Computed values

crystal; symmetry; case; method; result; experiment
α-strontium cyanamide; Pnma; -; r2SCAN meta-GGA; "density 3.18 g/cm^3; energy relative to competing phases -416 meV atom⁻¹; cohesive energy (E_coh) 5.73 eV atom⁻¹"; -
WO3; Ima2; -; r2SCAN+U; "density 7.10 g/cm^3; energy relative to competing phases 17 meV atom⁻¹"; WO3 (P21/c): density = 7.16 g/cm³ (specific gravity)
terbium gold tin sulfide Tb3AuSnS7; P6_3; -; r2SCAN meta-GGA; "density 6.44 g/cm^3; energy relative to competing phases 37 meV atom⁻¹"; -
intermetallic KSr3Cu4; P-6m2; -; r2SCAN meta-GGA; "density 3.59 g/cm^3; energy relative to competing phases 30 meV atom⁻¹; cohesive energy (E_coh) 2.76 eV atom⁻¹; total density of states (TDOS) at EF 0.53 per eV per atom"; -
Na2Zr(O2)3; P-62m; -; r2SCAN meta-GGA; "density 3.09 g/cm^3; energy relative to competing phases 341 meV atom⁻¹; cohesive energy (E_coh) 4.31 eV atom⁻¹"; -
K2TeI4; P4/mmm; spin-restricted; r2SCAN meta-GGA; "density 3.69 g/cm^3; cohesive energy (E_coh) 2.29 eV atom⁻¹"; -
intermetallic Sr3LaPd4; Im-3m; spin-restricted; r2SCAN meta-GGA; "density 6.88 g/cm^3; cohesive energy (E_coh) 3.82 eV atom⁻¹; total density of states (TDOS) at EF 0.313 per eV per atom"; -
intermetallic TbTl8; I4/mmm; -; r2SCAN meta-GGA; "density 11.56 g/cm^3; energy relative to competing phases 87 meV atom⁻¹; total density of states (TDOS) at EF 0.44 per eV per atom"; -
intermetallic CaMgNi4; F-43m; -; r2SCAN meta-GGA; "density 5.93 g/cm^3; energy relative to competing phases 7 meV atom⁻¹; cohesive energy (E_coh) 3.87 eV atom⁻¹; total density of states (TDOS) at EF 0.71 per eV per atom"; -
ZrSb2S5; C2/m; -; r2SCAN+rVV10; "density 4.03 g/cm^3; cohesive energy (E_coh) 4.18 eV atom⁻¹"; -
GeOs2AsS2; Cm; -; r2SCAN meta-GGA; "density 10.02 g/cm^3; cohesive energy (E_coh) 5.15 eV atom⁻¹"; -
intermetallic Au9Cd2; P-1; -; r2SCAN meta-GGA; "density 16.85 g/cm^3; energy relative to competing phases 1 meV atom⁻¹; cohesive energy (E_coh) 3.11 eV atom⁻¹; total density of states (TDOS) at EF 0.27 per eV per atom"; -
thallium iron vanadium sulfide TlFeVS4; I222; -; DFT (PBEsol); density 4.47 g/cm^3; -
calcium beryllium phosphide CaBe2P2; P-3m1; -; r2SCAN meta-GGA; "density 2.49 g/cm^3; energy relative to competing phases -120 meV atom⁻¹; cohesive energy (E_coh) 4.15 eV atom⁻¹"; -
Rb2GeBr2Cl2; I4/mmm; -; r2SCAN+rVV10; "density 3.29 g/cm^3; energy relative to competing phases 60 meV atom⁻¹; cohesive energy (E_coh) 3.15 eV atom⁻¹"; -
Zn2(NH2)As; Cmcm; -; r2SCAN meta-GGA; "density 4.44 g/cm^3; cohesive energy (E_coh) 2.78 eV atom⁻¹"; -
lanthanum thorium aluminum carbide La2Th3Al3C; P6_3/mcm; -; r2SCAN+rVV10; "density 7.48 g/cm^3; energy relative to competing phases 84 meV atom⁻¹; cohesive energy (E_coh) 5.47 eV atom⁻¹; total density of states (TDOS) at EF 0.89 per eV per atom"; -
TiGeTe4; Cmc2_1; -; r2SCAN+rVV10; "density 6.17 g/cm^3; energy relative to competing phases 8 meV atom⁻¹; cohesive energy (E_coh) 3.60 eV atom⁻¹"; -
calcium copper zinc phosphide CaCuZnP2; P2/m; -; r2SCAN+rVV10; "density 4.29 g/cm^3; cohesive energy (E_coh) 3.71 eV atom⁻¹; total density of states (TDOS) at EF 0.522 per eV per atom"; -
CsAu(IO3)4; P1; -; DFT (PBEsol); density 5.49 g/cm^3; -
yttrium bismuth oxide Y2BiO2; I4/mmm; -; r2SCAN meta-GGA; "density 6.89 g/cm^3; energy relative to competing phases -62 meV atom⁻¹; cohesive energy (E_coh) 6.18 eV atom⁻¹; total density of states (TDOS) at EF 0.12 per eV per atom"; -
barium thorium telluride BaThTe4; P2_1; -; r2SCAN+rVV10; "density 7.24 g/cm^3; energy relative to competing phases -17 meV atom⁻¹; cohesive energy (E_coh) 4.58 eV atom⁻¹"; -
ThOTe (thorium oxytelluride); P4/nmm; -; rev-vdW-DF2; density 9.63 g/cm^3; density = 9.72 g/cm³ (PbFCl type, X-ray density, X-ray diffraction)
Mg3Pt; P63/mmc; -; r2SCAN meta-GGA; "density 5.87 g/cm^3; total density of states (TDOS) at EF 0.44 per eV per atom"; -